Task: estimate the RPBE result for a single W adatom on the Cu(111) surface whose outermost layer is one-quarter Ag (remark: the same calculation in r2SCAN+rVV10 missed its lab check on metal adatoms; the added element's arrangement is assumed).
Answer: adsorption energy referenced to the isolated gas-phase atom (negative if bound) -2.826 eV